Relaxed structures from a DFT study of Si on Hf's site near the interface of monoclinic HfO2(001) on amorphous SiO2

They can include metastable forms and reference structures, such as a clean host or a free molecule. Learned potentials proposed many of the starting structures, and made any amorphous part.

A periodic cell (Hf49O178Si40, charge +1, net moment 1 μB), relaxed in HSE06:
267
Lattice="11.4649 0 0 0.1224 11.5557 0 0 0 26.6217" pbc="T T T"
O 10.495 1.83 0.137
O 0.53 4.083 0.083
O 2.875 8.654 0.103
O 7.933 8.811 0.109
O 3.448 11.332 0.119
O 6.151 4.157 0.349
O 1.201 6.74 0.256
O 2.785 2.305 0.535
O 9.61 5.3 0.526
O 0.581 9.302 0.536
O 7.452 0.251 0.642
Hf 5.69 11.388 0.646
O 5.46 7.016 0.759
Hf 3.55 6.785 0.925
Hf 9.986 9.011 0.983
Hf 0.781 2.233 1.246
Hf 7.751 4.49 1.285
Hf 9.116 0.791 1.43
Hf 4.705 3.194 1.403
Hf 0.108 5.59 1.605
Hf 2.386 10.096 1.573
Hf 6.803 8.006 1.69
O 1.178 0.314 1.812
O 3.592 4.921 1.785
O 8.294 2.685 1.856
O 5.817 9.737 1.9
O 10.608 7.354 2.038
O 5.443 1.458 2.392
O 10.107 10.693 2.43
O 7.721 6.175 2.495
O 0.876 3.779 2.568
O 3.249 8.345 2.588
O 8.591 8.677 2.74
O 10.803 1.747 2.767
O 3.813 10.954 2.832
O 6.282 4.024 2.864
O 1.612 6.26 2.899
O 3.5 2.852 3.234
O 10.278 5.111 3.243
O 8.119 0.558 3.312
O 1.218 9.733 3.303
O 5.859 7.584 3.509
Hf 7.115 2.286 3.707
Hf 2.591 4.618 3.716
Hf 9.462 6.97 3.727
Hf 0.301 11.55 3.675
Hf 4.801 9.345 3.765
Hf 3.94 1.058 4.038
Hf 8.629 10.302 4.122
Hf 10.82 3.356 4.173
Hf 6.283 5.695 4.194
Hf 1.735 7.935 4.162
O 1.901 0.786 4.442
O 4.285 5.397 4.516
O 6.614 10.042 4.488
O 8.819 3.033 4.558
O 11.189 7.563 4.612
O 5.825 1.318 5.073
O 1.26 3.649 5.123
O 10.503 10.556 5.087
O 8.179 5.938 5.156
O 3.606 8.26 5.186
O 11.112 1.474 5.371
O 6.565 3.785 5.425
O 8.906 8.39 5.394
O 4.339 10.723 5.388
O 2.037 6.086 5.496
O 3.554 2.065 5.902
O 10.455 4.403 5.984
O 1.33 8.983 5.977
O 8.235 11.308 5.959
O 5.919 6.592 6.083
Hf 1.56 1.741 6.286
Hf 6.24 10.975 6.321
Hf 8.438 4.063 6.378
Hf 3.906 6.356 6.407
Hf 10.807 8.642 6.361
Hf 9.842 0.445 6.747
Hf 5.272 2.758 6.73
Hf 0.717 5.074 6.81
Hf 7.662 7.353 6.815
Hf 3.08 9.675 6.764
O 6.644 9.118 7.119
O 2.109 11.461 7.099
O 8.924 2.268 7.208
O 4.295 4.527 7.178
O 11.295 6.88 7.288
O 6.161 1.066 7.717
O 1.583 3.359 7.727
O 10.828 10.297 7.696
O 8.516 5.658 7.829
O 3.939 7.97 7.788
O 0.051 1.281 7.969
O 6.943 3.636 8.04
O 9.308 8.207 8.033
O 4.74 10.539 7.975
O 2.412 5.899 8.17
O 4.19 2.418 8.524
O 8.777 0.126 8.557
O 1.99 9.325 8.605
O 11.089 4.721 8.652
O 6.614 7.048 8.727
Hf 5.632 8.818 8.949
Hf 1.05 11.148 8.918
Hf 7.815 1.893 8.975
Hf 3.264 4.162 9.011
Hf 10.19 6.543 9.088
Hf 4.65 0.624 9.334
Hf 0.064 2.877 9.33
Hf 2.403 7.564 9.432
Hf 9.351 9.859 9.363
Hf 7.039 5.198 9.477
O 2.661 0.269 9.742
O 7.351 9.612 9.697
O 9.575 2.461 9.924
O 4.952 4.986 9.88
O 0.481 7.153 9.968
O 1.902 3.165 10.303
O 11.251 10.133 10.26
O 6.474 0.885 10.37
O 4.284 7.704 10.424
O 8.906 5.438 10.487
O 5.109 10.211 10.544
O 0.432 1.002 10.58
O 7.257 3.335 10.59
O 9.636 7.988 10.683
O 4.196 1.779 11.042
O 2.552 5.373 10.98
O 8.97 10.995 11.127
O 11.314 3.796 11.246
O 2.07 8.839 11.197
O 6.633 6.133 11.524
Hf 2.296 1.243 11.595
Hf 9.139 3.607 11.625
Hf 4.672 5.984 11.645
Hf 7.072 10.503 11.605
Si 1.391 4.309 11.699
Hf 11.487 8.388 11.709
Hf 10.598 0.052 11.888
Hf 5.934 2.202 12.01
Hf 3.937 9.505 11.997
Hf 8.395 7.037 12.302
O 7.531 8.754 12.285
O 3.026 11.138 12.342
O 4.864 4.002 12.563
O 2.329 3.229 12.711
O 9.624 1.708 12.84
O 1.62 7.522 12.778
O 10.946 9.921 12.784
O 7.256 0.654 12.91
O 0.79 5.145 13.027
O 10.503 7.09 13.036
O 7.576 3.097 13.076
O 9.56 4.834 13.111
O 4.16 7.715 13.068
O 5.505 10.381 13.121
O 0.718 0.713 13.189
O 4.855 1.406 13.536
Si 3.57 3.913 13.558
O 3.334 5.538 13.626
Si 8.224 1.729 13.688
Si 10.851 5.606 13.694
Si 2.828 7.08 13.767
O 8.083 6.899 14.248
Si 5.223 11.538 14.259
O 1.621 9.914 14.363
Si 0.878 11.38 14.543
O 3.711 3.319 15.004
O 3.995 10.937 15.099
O 2.434 7.546 15.248
O 10.852 11.104 15.164
O 8.17 1.718 15.305
O 10.959 5.38 15.303
O 6.212 0.142 15.415
O 9.069 9.056 15.427
O 1.642 0.538 15.713
Si 8.357 7.599 15.659
Si 1.649 8.919 15.655
O 0.109 8.702 16.03
Si 10.367 9.797 16.018
Si 6.851 1.361 16.243
Si 2.993 11.204 16.32
O 5.89 2.681 16.352
Si 4.511 3.537 16.402
O 6.977 7.79 16.445
O 4.673 5.141 16.548
O 9.257 6.707 16.68
O 2.44 9.743 16.804
Si 10.545 5.766 16.852
O 3.579 0.424 17.526
O 3.501 3.043 17.546
O 0.332 6.558 17.482
O 4.703 7.682 17.525
O 10.084 10.275 17.513
O 7.167 0.813 17.729
Si 4.286 6.132 17.787
Si 6.204 8.289 17.75
O 6.417 9.876 17.842
O 10.246 4.602 17.994
O 2.741 6.046 18.168
Si 3.139 1.725 18.392
O 1.567 1.615 18.688
Si 7.031 11.087 18.723
Si 1.293 6.379 18.76
O 5.154 5.559 19.016
Si 10.036 10.583 19.085
O 6.705 7.674 19.174
O 10.769 0.353 19.39
O 8.456 10.748 19.434
Si 10.79 4.351 19.545
O 1.323 7.721 19.632
O 4.023 1.776 19.722
O 0.716 5.174 19.665
Si 0.418 1.43 19.816
O 5.898 11.343 19.841
O 11.084 2.816 19.897
O 10.74 9.385 19.922
Si 6.175 6.365 19.957
O 7.398 5.394 20.278
Si 0.719 8.916 20.503
O 1.816 10.117 20.466
Si 4.833 0.776 20.692
O 9.805 4.824 20.748
O 1.171 0.986 21.201
O 5.383 6.72 21.334
O 5.898 1.646 21.529
Si 8.38 4.968 21.476
O 3.672 0.002 21.553
Si 2.195 11.232 21.591
O 5.247 4.123 21.962
O 7.793 3.567 22.117
O 0.54 8.48 22.059
Si 6.297 2.957 22.362
Si 5.041 5.642 22.488
O 8.367 6.162 22.607
O 1.721 10.6 23.031
O 3.568 5.767 23.085
Si 0.75 9.327 23.418
O 6.049 5.849 23.734
O 6.089 2.457 23.904
Si 7.453 6.591 23.897
O 10.787 9.812 23.976
O 7.174 8.151 24.209
O 10.135 0.698 24.363
O 11.23 2.986 24.45
O 1.747 4.624 24.394
O 8.289 10.406 24.513
O 3.543 1.437 24.61
Si 3.252 5.151 24.553
O 1.329 8.399 24.613
O 10.766 5.514 24.785
Si 9.814 10.761 24.821
Si 4.838 2.422 24.904
O 4.193 3.889 24.955
Si 0.358 4.349 25.09
Si 11.093 1.613 25.235
O 8.185 6.005 25.221
Si 7.291 9.378 25.276
O 1.134 1.089 25.707
O 3.458 6.219 25.69
O 5.957 10.16 25.709
Si 9.691 6.202 25.767
Si 2.772 1.104 25.998
O 10.149 7.705 26.037
Si 1.376 8.215 26.209
O 5.225 1.822 26.384
O 9.967 10.755 26.443

A periodic cell (Hf99O356Si79, charge +2), relaxed in HSE06:
534
Lattice="11.5873 11.5557 0 -11.3424 11.5557 0 0 0 26.6217" pbc="T T T"
O -0.969 1.836 0.106
O 0.539 4.082 0.052
O 2.886 8.649 0.081
O -3.523 8.82 0.091
O 7.938 8.85 0.112
O -8.013 11.327 0.091
O 3.447 11.324 0.104
O -0.852 13.382 0.107
O 0.633 15.635 0.058
O 2.998 20.199 0.088
O 1.214 6.733 0.227
O 1.302 18.288 0.222
O -5.208 15.708 0.312
O 6.275 15.707 0.317
O -1.826 5.294 0.521
O 0.594 9.301 0.515
O -8.556 13.857 0.506
O 2.897 13.853 0.519
O -1.724 16.849 0.536
O 0.707 20.857 0.505
Hf -5.772 11.399 0.641
O -3.886 11.816 0.608
O 7.575 11.819 0.627
O 5.48 7.02 0.732
Hf 5.687 11.407 0.665
O -6.011 7.016 0.754
Hf 3.571 6.786 0.893
Hf 3.668 18.34 0.939
Hf -1.469 9.014 0.964
Hf -1.347 20.571 0.966
Hf 0.784 2.234 1.215
Hf -3.709 4.491 1.249
Hf 0.899 13.79 1.221
Hf -3.606 16.052 1.248
Hf 9.244 12.35 1.405
Hf -2.225 12.351 1.402
Hf -6.638 14.746 1.374
Hf 4.838 14.752 1.391
Hf -9.066 10.099 1.545
Hf 0.128 5.587 1.583
Hf 2.398 10.097 1.552
Hf 0.237 17.144 1.583
Hf -4.651 8.002 1.666
Hf 6.82 8.005 1.677
O 3.602 4.922 1.755
O -10.153 11.871 1.779
O 1.306 11.869 1.787
O -3.046 14.25 1.82
O 8.427 14.245 1.827
O 3.728 16.465 1.766
O -5.623 9.739 1.881
O 5.836 9.736 1.889
O -0.838 7.354 2.008
O -0.724 18.912 2.012
O -1.348 10.698 2.4
O 10.119 10.696 2.404
O -5.886 13.012 2.36
O 5.583 13.013 2.376
O 0.898 3.776 2.54
O -3.728 6.174 2.461
O 1.016 15.336 2.545
O -3.609 17.73 2.471
O 3.268 8.348 2.564
O -8.193 8.357 2.567
O -0.648 1.748 2.74
O -2.856 8.676 2.71
O 8.608 8.675 2.728
O -0.532 13.306 2.742
O -7.628 10.959 2.793
O 3.835 10.962 2.799
O -5.053 15.585 2.832
O 6.419 15.582 2.832
O 1.775 17.827 2.837
O 1.633 6.261 2.872
O -1.156 5.114 3.226
O -7.82 14.41 3.21
O 3.648 14.413 3.228
O -1.034 16.676 3.234
O 1.237 9.738 3.279
O -3.216 12.118 3.278
O 8.258 12.116 3.291
O 1.355 21.292 3.265
O -5.585 7.588 3.487
O 5.873 7.585 3.488
Hf -11.141 11.552 3.644
Hf 2.619 4.623 3.688
Hf -1.982 6.972 3.696
Hf 4.82 9.35 3.741
Hf -6.641 9.351 3.742
Hf 0.323 11.557 3.651
Hf 7.254 13.847 3.683
Hf -4.208 13.851 3.677
Hf 2.729 16.18 3.691
Hf -1.859 18.528 3.71
Hf -7.379 12.613 4.011
Hf 4.075 12.615 4.027
Hf -0.615 3.356 4.145
Hf 1.756 7.936 4.131
Hf -2.816 10.307 4.09
Hf 8.653 10.305 4.099
Hf 1.878 19.492 4.127
Hf -5.163 5.697 4.168
Hf -0.501 14.915 4.151
Hf -5.038 17.253 4.171
O -9.415 12.341 4.409
O 2.038 12.355 4.419
O -2.617 3.034 4.521
O 4.308 5.403 4.49
O -4.826 10.04 4.463
O 6.639 10.037 4.467
O -2.503 14.588 4.524
O 4.43 16.952 4.484
O -0.255 7.571 4.575
O -0.13 19.121 4.577
O -5.492 12.878 5.042
O 5.967 12.875 5.045
O 1.294 3.649 5.095
O -3.261 5.935 5.118
O -0.941 10.556 5.052
O 10.529 10.56 5.053
O 1.406 15.201 5.103
O -3.143 17.498 5.127
O -7.836 8.257 5.16
O 3.628 8.26 5.164
O -0.318 1.47 5.344
O -0.214 13.034 5.344
O -2.536 8.394 5.355
O -7.098 10.726 5.356
O 4.36 10.726 5.356
O -4.754 15.345 5.393
O 6.717 15.336 5.392
O 2.174 17.639 5.423
O -2.404 19.948 5.386
O 2.065 6.086 5.462
O 1.35 8.985 5.937
O -3.204 11.32 5.921
O 8.266 11.308 5.939
O -7.759 13.621 5.873
O 3.699 13.611 5.901
O 1.474 20.542 5.925
O -0.971 4.396 5.958
O -5.522 6.601 6.049
O -0.866 15.95 5.958
O 5.944 6.606 6.058
Hf 1.596 1.731 6.26
Hf -2.992 4.061 6.333
Hf -0.636 8.655 6.317
Hf -5.199 10.974 6.295
Hf 6.267 10.977 6.29
Hf 1.695 13.314 6.277
Hf -2.876 15.617 6.346
Hf -0.5 20.186 6.342
Hf 3.93 6.373 6.382
Hf 4.037 17.92 6.371
Hf -8.367 9.661 6.743
Hf 3.096 9.678 6.734
Hf -1.479 12.019 6.715
Hf 10.013 11.978 6.709
Hf -6.038 14.304 6.698
Hf 5.42 14.315 6.709
Hf 0.768 5.057 6.771
Hf -3.782 7.36 6.773
Hf 0.873 16.635 6.782
Hf -3.653 18.912 6.794
O 4.335 4.533 7.139
O -4.764 9.136 7.104
O 6.691 9.13 7.11
O -9.326 11.459 7.065
O 2.111 11.46 7.05
O 4.469 16.094 7.143
O -0.133 6.868 7.229
O -2.409 13.821 7.182
O 9.106 13.812 7.162
O -0.048 18.425 7.249
O -0.618 10.319 7.649
O 1.63 3.349 7.697
O -5.16 12.617 7.692
O 6.33 12.623 7.671
O 1.746 14.93 7.713
O -0.483 21.84 7.657
O -2.897 5.662 7.769
O -7.476 7.968 7.767
O 3.969 7.983 7.769
O -2.804 17.213 7.785
O -6.697 10.536 7.948
O 4.772 10.539 7.934
O 0.088 1.278 7.952
O -2.11 8.213 7.987
O 0.194 12.873 7.954
O -4.371 15.19 8.009
O 7.131 15.183 7.997
O 2.554 17.481 8.046
O 2.448 5.913 8.138
O -2.011 19.756 8.051
O 1.998 9.332 8.544
O -2.573 11.669 8.523
O 8.959 11.669 8.546
O -7.117 13.974 8.494
O 4.376 13.988 8.529
O 2.123 20.862 8.522
O -0.323 4.702 8.629
O -0.229 16.275 8.614
O -4.804 7.041 8.675
O 6.641 7.046 8.7
Hf -5.816 8.818 8.933
Hf 5.66 8.817 8.924
Hf -10.378 11.109 8.889
Hf 1.062 11.157 8.865
Hf 8.017 13.44 8.905
Hf 3.324 4.178 8.951
Hf -1.219 6.52 8.986
Hf -3.508 13.452 8.959
Hf 3.41 15.761 8.961
Hf -1.132 18.08 9.076
Hf 0.113 2.848 9.312
Hf -2.105 9.877 9.31
Hf -6.668 12.166 9.314
Hf 4.81 12.172 9.282
Hf -4.396 5.203 9.41
Hf 2.429 7.606 9.429
Hf 9.377 9.845 9.365
Hf 0.221 14.475 9.38
Hf -4.249 16.748 9.427
Hf 2.597 19.111 9.456
O -4.077 9.521 9.733
O 7.376 9.582 9.717
O -8.66 11.82 9.719
O 2.811 11.837 9.661
O 5.203 16.432 9.843
O -6.324 16.543 9.843
O -1.829 2.504 9.908
O 0.502 7.136 9.932
O -1.76 13.982 9.909
O 0.634 18.653 9.935
O -0.21 10.108 10.2
O -0.089 21.706 10.215
O 1.934 3.216 10.267
O 6.693 12.423 10.265
O 2.091 14.737 10.302
O -2.502 5.445 10.422
O -7.051 7.739 10.388
O 4.34 7.704 10.399
O -4.848 12.422 10.356
O -2.421 16.963 10.411
O -6.331 10.224 10.521
O 5.11 10.205 10.515
O 0.562 12.553 10.537
O 0.461 1.012 10.568
O -1.799 7.963 10.621
O -4.082 14.882 10.566
O 7.489 14.876 10.557
O 2.948 17.14 10.642
O -1.654 19.494 10.746
O 2.677 5.392 10.901
O -7.146 13.351 11.009
O -2.49 10.946 11.107
O 4.432 13.198 11.066
O 2.227 20.352 11.136
O 2.08 8.759 11.207
O 8.971 10.963 11.16
O -0.154 15.439 11.247
O -0.086 3.841 11.326
O -4.774 6.139 11.447
Hf 2.427 12.796 11.512
O -4.659 17.7 11.536
Hf -2.222 3.635 11.623
Si 1.503 4.348 11.576
Hf 4.74 5.979 11.574
Hf -4.397 10.442 11.611
Hf 7.057 10.475 11.596
Hf -9.017 12.757 11.581
Hf -2.221 15.174 11.608
Hf 4.796 17.459 11.612
Hf 0.082 8.373 11.659
Hf 0.247 19.782 11.73
Hf -0.744 11.612 11.83
Hf 6.241 13.78 11.807
Hf -7.588 9.415 11.915
Hf 3.85 9.496 11.929
Hf 10.767 11.519 11.851
Hf -3.006 7.045 12.006
Hf -5.402 13.713 11.989
Hf 1.61 16.138 12.032
O 7.477 8.761 12.349
O -8.399 11.116 12.315
O 2.969 11.134 12.311
O -3.872 8.699 12.371
Hf -2.914 18.608 12.382
O -6.479 15.54 12.537
O 5.15 15.45 12.504
O 1.578 18.358 12.575
O 2.298 3.293 12.702
O -0.441 9.919 12.705
O -0.322 21.38 12.719
O 0.897 5.506 12.774
O 1.465 6.817 12.763
O -1.728 13.25 12.809
O 9.781 13.235 12.809
O 2.656 14.457 12.829
O -4.072 12.132 12.895
O 7.33 12.268 12.877
O -2.106 5.073 13.048
O -7.469 7.609 12.983
O 3.963 7.704 13.035
O 7.792 14.668 13.04
O -1.067 7.276 13.104
O -5.948 10.277 13.102
O 5.43 10.556 13.069
O 0.806 12.262 13.146
O -3.805 14.584 13.073
O -2.067 16.504 13.103
O -10.59 12.202 13.152
O -0.854 18.59 13.156
O 3.38 16.86 13.301
O -6.48 12.863 13.484
Si 3.596 3.86 13.554
O 4.91 13.215 13.578
Si 4.089 14.741 13.552
Si 2.825 18.364 13.602
Si -3.123 13.228 13.662
Si 8.383 13.28 13.654
O 0.531 16.281 13.656
O 3.381 5.451 13.811
Si 2.784 6.925 13.813
Si -0.805 17.107 13.951
Si -1.513 6.084 14.147
Si -6.237 11.441 14.222
Si 5.145 11.673 14.217
O 1.747 21.329 14.248
O 1.574 9.879 14.326
O -3.202 18.562 14.361
Si -10.562 11.259 14.465
Si 0.818 11.359 14.476
O -2.932 6.784 14.652
O 3.887 11.138 15.03
O -7.604 14.729 14.961
O -7.45 10.83 15.084
O 10.857 11.047 15.062
O -0.689 11.084 15.063
O 3.979 15.022 15.098
O 2.406 18.908 15.062
O 2.314 7.525 15.211
O -3.172 13.21 15.281
O 8.314 13.256 15.272
O -5.139 11.636 15.397
O 6.251 11.829 15.364
O -0.765 5.488 15.453
Si 1.726 20.309 15.527
Si 1.618 8.928 15.647
O 8.975 9.193 15.601
O -0.967 16.927 15.553
O -2.461 9.16 15.724
O -9.698 11.915 15.68
O 1.623 12.053 15.72
Si -3.067 19.277 15.781
O 0.173 20.193 15.925
Si -3.012 7.671 16.026
Si -0.95 21.372 16.026
O 0.085 8.755 16.096
Si -1.081 9.904 16.103
Si -4.486 12.851 16.218
Si 7.001 12.948 16.239
Si -8.481 11.015 16.288
Si 2.917 11.257 16.3
O 6.797 7.875 16.383
O -5.457 14.16 16.361
O 6.12 14.306 16.446
Si -6.868 14.958 16.389
Si 4.732 15.161 16.509
O 4.584 5.008 16.595
O -4.506 7.683 16.554
O -9.028 9.525 16.684
O 2.488 9.741 16.742
O 4.925 16.749 16.715
O -2.267 18.502 16.986
Si -0.896 5.833 17.08
O -2.089 6.924 17.131
Si -1.07 17.424 17.091
O 0.511 6.463 17.52
O 10.34 10.387 17.518
O 3.613 12.021 17.514
O -7.909 14.398 17.471
O 0.318 18.121 17.538
O 4.622 7.569 17.589
O -6.8 7.724 17.612
O -1.181 10.536 17.556
O -7.851 11.76 17.56
O 3.688 14.634 17.612
O -4.143 12.324 17.708
O 7.312 12.305 17.682
Si -5.292 8.28 17.835
Si 6.087 8.283 17.756
Si 4.322 5.991 17.867
O -4.998 9.851 17.852
O 6.252 9.88 17.859
Si 4.363 17.73 17.884
O 2.785 17.614 18.074
O -1.201 4.64 18.157
O -1.305 16.29 18.267
O 2.832 5.86 18.428
Si -8.258 13.11 18.366
Si 3.25 13.317 18.423
Si 7.016 11.042 18.691
Si -4.388 11.07 18.729
O -9.827 13.053 18.706
Si 1.367 17.955 18.747
O 1.678 13.255 18.75
Si 1.384 6.352 18.882
O 5.347 5.454 18.986
O 6.693 7.69 19.147
Si 10.074 10.589 19.087
Si -1.357 10.658 19.147
O 5.121 17.216 19.211
O -4.789 7.687 19.261
O 8.463 10.629 19.308
O -2.956 10.727 19.424
O 1.429 7.774 19.616
O 10.802 11.949 19.556
O -0.561 11.97 19.608
O 1.483 19.302 19.606
Si -0.65 4.375 19.704
O -7.336 13.225 19.669
O 4.155 13.292 19.737
Si -0.57 15.975 19.716
O 0.841 16.769 19.707
O 0.69 5.268 19.849
Si 0.416 1.412 19.894
O -0.658 9.393 19.885
O -5.512 11.313 19.858
O 5.968 11.363 19.871
Si 0.575 13.062 19.928
O -0.574 20.94 19.919
O -0.291 2.847 19.997
Si 6.256 6.362 19.956
O -0.244 14.434 20.009
Si -5.323 6.395 20.069
O -4.097 5.394 20.313
O -3.81 17.055 20.352
Si 0.785 8.952 20.491
O -9.622 10.131 20.47
O 1.846 10.183 20.471
Si 0.872 20.481 20.496
Si -6.484 12.304 20.679
Si 4.991 12.323 20.713
O -1.681 4.814 20.865
O -1.448 16.422 21.002
O 5.384 6.709 21.288
O -10.129 12.538 21.255
O 1.39 12.611 21.274
Si -3.128 4.976 21.534
O -6.017 6.774 21.485
O -5.434 13.235 21.469
O 6.028 13.227 21.541
Si -9.227 11.22 21.617
Si 2.246 11.261 21.628
O -7.623 11.535 21.575
O 3.854 11.538 21.591
Si -2.925 16.572 21.604
O -6.097 15.691 21.936
O 0.59 8.495 22.036
O 5.362 15.706 21.994
O 0.688 20.03 22.045
O 7.898 15.126 22.166
O -3.558 15.157 22.158
Si -5.052 14.525 22.344
Si 6.401 14.527 22.393
Si 5.03 5.653 22.46
Si 5.16 17.207 22.573
O -3.157 6.169 22.656
O -2.972 17.747 22.739
O 3.551 5.777 23.042
O -9.705 10.574 23.045
O 1.751 10.605 23.047
O 3.669 17.339 23.108
Si 0.772 9.331 23.408
Si 0.888 20.869 23.41
O -5.333 17.418 23.73
O -5.444 5.804 23.846
O -0.668 9.808 23.94
O -5.275 13.994 23.87
O 6.188 14.021 23.925
Si -4.054 6.584 23.96
Si -3.944 18.161 23.981
O -0.541 21.367 23.956
O -4.338 8.146 24.229
O 7.117 8.164 24.259
O -1.208 12.243 24.331
O 10.26 12.251 24.333
O -0.222 2.982 24.418
O 1.73 4.657 24.358
O -0.112 14.529 24.42
O 1.814 16.232 24.375
Si 3.243 5.16 24.515
O -3.17 10.385 24.479
O 8.296 10.399 24.49
O 1.339 8.392 24.595
O -7.814 12.983 24.578
O 3.654 12.975 24.598
Si 3.329 16.712 24.566
O 1.454 19.929 24.595
O -0.726 5.5 24.76
Si -1.647 10.749 24.79
Si 9.821 10.758 24.798
O -0.662 17.036 24.767
Si -6.524 13.972 24.873
Si 4.927 13.978 24.909
O -7.171 15.439 24.899
O 4.25 15.43 24.951
Si 0.352 4.351 25.062
Si 0.436 15.905 25.069
Si -0.37 1.611 25.207
Si -0.252 13.157 25.209
O -3.295 6.016 25.276
Si -4.18 9.388 25.27
Si 7.282 9.413 25.289
O -3.236 17.571 25.325
O 3.476 6.218 25.658
O -5.507 10.18 25.696
O 5.954 10.204 25.708
O -10.211 12.636 25.684
O 1.249 12.629 25.686
O 3.565 17.767 25.707
Si -1.766 6.203 25.768
Si -1.688 17.753 25.781
O -1.304 7.706 26.015
Si 2.883 12.648 25.987
Si -8.573 12.652 25.973
O -1.221 19.256 26.018
Si 1.386 8.212 26.193
Si 1.502 19.762 26.192
O -1.49 10.748 26.41
O 9.974 10.761 26.419
O -6.13 13.378 26.352
O 5.326 13.38 26.383
